Simulation summary

| Formula | Case | Theory | Remark | Result |
|---|---|---|---|---|
| Ir2 cluster adsorbed on clean alpha-MoO3(010) | lowest-energy structure found, unreacted with the surface | rev-vdW-DF2 | the same calculation in r2SCAN+rVV10 missed its lab check | −E_form per atom of the adsorbed cluster, relative to isolated adatoms (positive = stable) 0.36 eV; detachment energy of one atom to an isolated adatom 0.72 eV; energy per atom relative to the bulk metal 2.80 eV; cluster binding energy per atom with respect to atoms in vacuum (> 0 if bound) 4.91 eV |
| bismuth cluster containing 3 atoms, supported on ruthenium(0001) | lowest-energy structure found, unreacted with the surface | DFT-PBEsol | the same calculation in r2SCAN+rVV10 missed its lab check | −E_form per atom of the adsorbed cluster, relative to isolated adatoms (positive = stable) 0.07 eV; detachment energy of one atom to an isolated adatom 0.11 eV; cluster binding energy per atom with respect to atoms in vacuum (> 0 if bound) 4.65 eV |
| silver cluster (n = 3) on a graphene support | lowest-energy structure found, unreacted with the surface | DFT-PBEsol | the same calculation in r2SCAN+rVV10 missed its lab check; a cluster changed between flat and heaped in this method | −E_form per atom of the adsorbed cluster, relative to isolated adatoms (positive = stable) 1.15 eV; detachment energy of one atom to an isolated adatom 1.34 eV; energy per atom relative to the bulk metal 1.84 eV; cluster binding energy per atom with respect to atoms in vacuum (> 0 if bound) 1.25 eV |
| 4-atom Mo cluster on α-cristobalite SiO2(101) with 4.9 F per 100 Å² | lowest-energy structure found, unreacted with the surface | HSE06+D3(BJ)//r2SCAN+rVV10 | the same calculation in r2SCAN+rVV10 missed its lab check; rests on an intact structure that is metastable against reacting with the surface | −E_form per atom of the adsorbed cluster, relative to isolated adatoms (positive = stable) 1.92 eV; cluster binding energy per atom with respect to atoms in vacuum (> 0 if bound) 2.25 eV; binding energy relative to separate adsorbed clusters of 2 and 2 atoms (positive if bound) 3.14 eV |
| 6-atom Ta cluster on bare θ-TaN(0001), ending in Ta | lowest-energy structure found, unreacted with the surface | RPBE | the same calculation in r2SCAN+rVV10 missed its lab check; a larger cell may hold a lower, longer shape | −E_form per atom of the adsorbed cluster, relative to isolated adatoms (positive = stable) 0.77 eV; detachment energy of one atom to an isolated adatom 1.10 eV; energy per atom relative to the bulk metal 0.53 eV; cluster binding energy per atom with respect to atoms in vacuum (> 0 if bound) 6.95 eV; binding energy relative to separate adsorbed clusters of 4 and 2 atoms (positive if bound) 1.13 eV; binding energy relative to separate adsorbed clusters of 3 and 3 atoms (positive if bound) 1.11 eV |
| Cu_4 cluster on uncovered β-Mo2N(001) | lowest-energy structure found, unreacted with the surface | DFT-PBEsol | the same calculation in r2SCAN+rVV10 missed its lab check | −E_form per atom of the adsorbed cluster, relative to isolated adatoms (positive = stable) 0.05 eV; detachment energy of one atom to an isolated adatom 0.22 eV; energy per atom relative to the bulk metal 0.40 eV; cluster binding energy per atom with respect to atoms in vacuum (> 0 if bound) 3.68 eV; binding energy relative to separate adsorbed clusters of 2 and 2 atoms (positive if bound) 1.26 eV |
| Mo_6 on O-terminated TiN(111), O filling every site of the next N layer | lowest-energy structure found, unreacted with the surface | DFT-PBEsol | the same calculation in r2SCAN+rVV10 missed its lab check; an idealized termination | −E_form per atom of the adsorbed cluster, relative to isolated adatoms (positive = stable) 0.72 eV; detachment energy of one atom to an isolated adatom 1.48 eV; energy per atom relative to the bulk metal 2.41 eV; cluster binding energy per atom with respect to atoms in vacuum (> 0 if bound) 4.71 eV; binding energy relative to separate adsorbed clusters of 4 and 2 atoms (positive if bound) 2.86 eV; binding energy relative to separate adsorbed clusters of 3 and 3 atoms (positive if bound) 3.33 eV |
| a 2-atom Al cluster on W(110) | lowest form found, unreacted with the surface | RPBE | the same calculation in r2SCAN+rVV10 missed its lab check | −E_form per atom of the adsorbed cluster, relative to isolated adatoms (positive = stable) 0.17 eV; detachment energy of one atom to an isolated adatom 0.34 eV; energy per atom relative to the bulk metal -0.58 eV; cluster binding energy per atom with respect to atoms in vacuum (> 0 if bound) 3.74 eV |
| Pd_6/m-HfO2(-111) (clean surface) | lowest-energy structure found, unreacted with the surface | r2SCAN+rVV10 | this method missed its lab check; rests on an intact structure that is metastable against reacting with the surface | −E_form per atom of the adsorbed cluster, relative to isolated adatoms (positive = stable) 0.73 eV; detachment energy of one atom to an isolated adatom 0.73 eV; cluster binding energy per atom with respect to atoms in vacuum (> 0 if bound) 3.10 eV; binding energy relative to separate adsorbed clusters of 4 and 2 atoms (positive if bound) 1.50 eV; binding energy relative to separate adsorbed clusters of 3 and 3 atoms (positive if bound) 1.93 eV |
| platinum cluster containing 5 atoms, supported on molybdenum(110) | lowest-energy structure found, unreacted with the surface | r2SCAN+rVV10 | this method missed its lab check | −E_form per atom of the adsorbed cluster, relative to isolated adatoms (positive = stable) 0.18 eV; detachment energy of one atom to an isolated adatom 0.32 eV; energy per atom relative to the bulk metal -0.74 eV; cluster binding energy per atom with respect to atoms in vacuum (> 0 if bound) 6.85 eV; binding energy relative to separate adsorbed clusters of 3 and 2 atoms (positive if bound) 0.53 eV |
| cluster of 4 Mo atoms on a single layer of 1T-PtSe2 | lowest-energy structure found, unreacted with the surface | DFT-PBEsol | the same calculation in r2SCAN+rVV10 missed its lab check; rests on an intact structure that is metastable against reacting with the surface; the program warned about an electronic state; the heaped form may be barely stable, or a saddle | −E_form per atom of the adsorbed cluster, relative to isolated adatoms (positive = stable) 1.73 eV; detachment energy of one atom to an isolated adatom 2.35 eV |
| Co 4-mer on monolayer hexagonal BN | lowest-energy structure found, unreacted with the surface | HSE06+D3(BJ)//r2SCAN+rVV10 | the same calculation in r2SCAN+rVV10 missed its lab check | −E_form per atom of the adsorbed cluster, relative to isolated adatoms (positive = stable) 1.14 eV; cluster binding energy per atom with respect to atoms in vacuum (> 0 if bound) 1.31 eV; binding energy relative to separate adsorbed clusters of 2 and 2 atoms (positive if bound) 1.12 eV |
| molybdenum cluster containing 5 atoms, supported on copper(111) | lowest-energy structure found, unreacted with the surface | r2SCAN+rVV10 | this method missed its lab check | −E_form per atom of the adsorbed cluster, relative to isolated adatoms (positive = stable) 1.40 eV; detachment energy of one atom to an isolated adatom 1.30 eV; energy per atom relative to the bulk metal 2.05 eV; cluster binding energy per atom with respect to atoms in vacuum (> 0 if bound) 3.94 eV; binding energy relative to separate adsorbed clusters of 3 and 2 atoms (positive if bound) 1.14 eV |
| 6-atom Cu cluster on bare hexagonal La2O3(0001) | lowest-energy structure found, unreacted with the surface | rev-vdW-DF2 | the same calculation in r2SCAN+rVV10 missed its lab check | −E_form per atom of the adsorbed cluster, relative to isolated adatoms (positive = stable) 1.38 eV; detachment energy of one atom to an isolated adatom 2.11 eV; energy per atom relative to the bulk metal 1.14 eV; cluster binding energy per atom with respect to atoms in vacuum (> 0 if bound) 2.46 eV; binding energy relative to separate adsorbed clusters of 4 and 2 atoms (positive if bound) 1.85 eV; binding energy relative to separate adsorbed clusters of 3 and 3 atoms (positive if bound) 2.49 eV |
| Au5 cluster adsorbed on monolayer WSe2 | lowest-energy structure found, unreacted with the surface | r2SCAN+rVV10 | this method missed its lab check | −E_form per atom of the adsorbed cluster, relative to isolated adatoms (positive = stable) 1.34 eV; detachment energy of one atom to an isolated adatom 1.40 eV; energy per atom relative to the bulk metal 1.53 eV; cluster binding energy per atom with respect to atoms in vacuum (> 0 if bound) 2.29 eV; binding energy relative to separate adsorbed clusters of 3 and 2 atoms (positive if bound) 1.56 eV |
| 6-atom Bi nanocluster on the Si(100)-(2×1) surface whose dimer atoms are each terminated by one H | lowest-energy structure found, unreacted with the surface | r2SCAN+rVV10 | this method missed its lab check; rests on an intact structure that is metastable against reacting with the surface | −E_form per atom of the adsorbed cluster, relative to isolated adatoms (positive = stable) 1.82 eV; detachment energy of one atom to an isolated adatom 2.36 eV; binding energy relative to separate adsorbed clusters of 3 and 3 atoms (positive if bound) 2.71 eV |
| supported Rh_2 cluster on bare TaC(100) | lowest-energy structure found, unreacted with the surface | DFT-PBEsol | the same calculation in r2SCAN+rVV10 missed its lab check | −E_form per atom of the adsorbed cluster, relative to isolated adatoms (positive = stable) 0.33 eV; detachment energy of one atom to an isolated adatom 0.66 eV; energy per atom relative to the bulk metal 0.75 eV; cluster binding energy per atom with respect to atoms in vacuum (> 0 if bound) 5.93 eV |
| cluster of 4 Ru atoms on pristine, unpassivated wurtzite ZnO(10-10) | lowest-energy structure found, unreacted with the surface | r2SCAN+rVV10 | this method missed its lab check; rests on an intact structure that is metastable against reacting with the surface; its magnetic state differs between methods | −E_form per atom of the adsorbed cluster, relative to isolated adatoms (positive = stable) 1.62 eV; detachment energy of one atom to an isolated adatom 2.03 eV; binding energy relative to separate adsorbed clusters of 2 and 2 atoms (positive if bound) 2.13 eV |
| 4-atom Ta cluster on hydroxylated α-Al2O3(0001), with 15.3 bridging OH per nm² | lowest-energy structure found, unreacted with the surface | rev-vdW-DF2 | the same calculation in r2SCAN+rVV10 missed its lab check; rests on an intact structure that is metastable against reacting with the surface | −E_form per atom of the adsorbed cluster, relative to isolated adatoms (positive = stable) 3.44 eV; detachment energy of one atom to an isolated adatom 5.49 eV; energy per atom relative to the bulk metal 3.35 eV; cluster binding energy per atom with respect to atoms in vacuum (> 0 if bound) 4.90 eV; binding energy relative to separate adsorbed clusters of 2 and 2 atoms (positive if bound) 6.15 eV |
| a 6-atom W cluster on Ta(110) | lowest form found, unreacted with the surface | RPBE | the same calculation in r2SCAN+rVV10 missed its lab check | −E_form per atom of the adsorbed cluster, relative to isolated adatoms (positive = stable) 0.63 eV; detachment energy of one atom to an isolated adatom 1.07 eV; energy per atom relative to the bulk metal 0.93 eV; cluster binding energy per atom with respect to atoms in vacuum (> 0 if bound) 6.72 eV; binding energy relative to separate adsorbed clusters of 4 and 2 atoms (positive if bound) 1.19 eV; binding energy relative to separate adsorbed clusters of 3 and 3 atoms (positive if bound) 1.48 eV |
| a 2-atom Rh cluster on Ti(0001) | lowest form found, unreacted with the surface | DFT-PBEsol | the same calculation in r2SCAN+rVV10 missed its lab check; includes a change of the slab's own moment; the program warned about an electronic state; the slab's magnetism may be an artefact | −E_form per atom of the adsorbed cluster, relative to isolated adatoms (positive = stable) -0.06 eV; detachment energy of one atom to an isolated adatom -0.11 eV; energy per atom relative to the bulk metal -0.93 eV; cluster binding energy per atom with respect to atoms in vacuum (> 0 if bound) 7.60 eV |
| a 5-atom Ru cluster on bare β-Si3N4(0001) | lowest form found, unreacted with the surface | r2SCAN+rVV10 | this method missed its lab check; the surface is metastable, as it has a lower form | −E_form per atom of the adsorbed cluster, relative to isolated adatoms (positive = stable) 0.10 eV; detachment energy of one atom to an isolated adatom -0.10 eV; energy per atom relative to the bulk metal 1.25 eV; cluster binding energy per atom with respect to atoms in vacuum (> 0 if bound) 5.42 eV; binding energy relative to separate adsorbed clusters of 3 and 2 atoms (positive if bound) -0.73 eV |
| supported Ru_2 cluster on SiC(0001) (4H polytype, one terminal H on every top Si site) | best structure found, including reacted configurations | HSE06+D3(BJ)//r2SCAN+rVV10 | the same calculation in r2SCAN+rVV10 missed its lab check; it reacts with the surface, and a lower structure may well be missing | −E_form per atom of the adsorbed cluster, relative to isolated adatoms (positive = stable) 0.92 eV; cluster binding energy per atom with respect to atoms in vacuum (> 0 if bound) 3.85 eV |
| supported W_6 cluster on bare ZrN(100) | lowest-energy structure found, unreacted with the surface | RPBE | the same calculation in r2SCAN+rVV10 missed its lab check; the program warned about an electronic state | −E_form per atom of the adsorbed cluster, relative to isolated adatoms (positive = stable) 2.06 eV; detachment energy of one atom to an isolated adatom 2.55 eV; energy per atom relative to the bulk metal 2.07 eV; cluster binding energy per atom with respect to atoms in vacuum (> 0 if bound) 5.59 eV; binding energy relative to separate adsorbed clusters of 4 and 2 atoms (positive if bound) 3.24 eV; binding energy relative to separate adsorbed clusters of 3 and 3 atoms (positive if bound) 4.69 eV |
| 2-atom Cu cluster on bare Si0.5Ge0.5(100), with buckled dimers (p(2×2)) | lowest-energy structure found, unreacted with the surface | DFT-PBEsol | the same calculation in r2SCAN+rVV10 missed its lab check; an atom lies within the surface | −E_form per atom of the adsorbed cluster, relative to isolated adatoms (positive = stable) 0.38 eV; detachment energy of one atom to an isolated adatom 0.76 eV; energy per atom relative to the bulk metal 0.77 eV; cluster binding energy per atom with respect to atoms in vacuum (> 0 if bound) 3.30 eV |
| Rh3 cluster adsorbed on monolayer MoSe2 | lowest-energy structure found, unreacted with the surface | rev-vdW-DF2 | the same calculation in r2SCAN+rVV10 missed its lab check; rests on an intact structure that is metastable against reacting with the surface | −E_form per atom of the adsorbed cluster, relative to isolated adatoms (positive = stable) 0.46 eV; detachment energy of one atom to an isolated adatom 0.81 eV; energy per atom relative to the bulk metal 2.65 eV; cluster binding energy per atom with respect to atoms in vacuum (> 0 if bound) 3.46 eV |
| a 3-atom Mo cluster on bare NiSi(010), in the setting Pnma, whose b is the shortest axis | lowest form found, including any reaction with the surface | r2SCAN+rVV10 | this method missed its lab check; may include a change of the surface itself; it reacts with the surface, and a lower structure may well be missing; the thin slab distorts; the surface is metastable, as it has a lower form | −E_form per atom of the adsorbed cluster, relative to isolated adatoms (positive = stable) 0.33 eV; energy per atom relative to the bulk metal 0.39 eV; cluster binding energy per atom with respect to atoms in vacuum (> 0 if bound) 5.59 eV |
| a 2-atom Mo cluster on bare WC(0001), ending in W | lowest form found, unreacted with the surface | r2SCAN+rVV10 | this method missed its lab check | −E_form per atom of the adsorbed cluster, relative to isolated adatoms (positive = stable) 0.10 eV; detachment energy of one atom to an isolated adatom 0.21 eV; energy per atom relative to the bulk metal 1.31 eV; cluster binding energy per atom with respect to atoms in vacuum (> 0 if bound) 4.68 eV |
| supported Mo_6 cluster on bare GaN(10-10) | lowest-energy structure found, unreacted with the surface | HSE06+D3(BJ)//r2SCAN+rVV10 | the same calculation in r2SCAN+rVV10 missed its lab check; a larger cell may hold a lower, longer shape; the program warned about an electronic state; the flat form isn't level | −E_form per atom of the adsorbed cluster, relative to isolated adatoms (positive = stable) 1.47 eV; cluster binding energy per atom with respect to atoms in vacuum (> 0 if bound) 4.05 eV |
| a 2-atom Ir cluster on bare bixbyite In2O3(111) | lowest form found, including any reaction with the surface | DFT-PBEsol | the same calculation in r2SCAN+rVV10 missed its lab check; it reacts with the surface, and a lower structure may well be missing | −E_form per atom of the adsorbed cluster, relative to isolated adatoms (positive = stable) 0.45 eV; energy per atom relative to the bulk metal 2.50 eV; cluster binding energy per atom with respect to atoms in vacuum (> 0 if bound) 5.88 eV |
| cluster of 2 Ni atoms on a single layer of 1T-SnS2 | best structure found, including reacted configurations | DFT-PBEsol | the same calculation in r2SCAN+rVV10 missed its lab check; an atom lies within the surface; it reacts with the surface, and a lower structure may well be missing | −E_form per atom of the adsorbed cluster, relative to isolated adatoms (positive = stable) -0.14 eV; energy per atom relative to the bulk metal 0.36 eV; cluster binding energy per atom with respect to atoms in vacuum (> 0 if bound) 5.10 eV |
| supported Ru_3 cluster on bare MgO(100) | lowest-energy structure found, unreacted with the surface | rev-vdW-DF2 | the same calculation in r2SCAN+rVV10 missed its lab check | −E_form per atom of the adsorbed cluster, relative to isolated adatoms (positive = stable) 2.00 eV; detachment energy of one atom to an isolated adatom 3.13 eV; energy per atom relative to the bulk metal 3.72 eV; cluster binding energy per atom with respect to atoms in vacuum (> 0 if bound) 3.44 eV |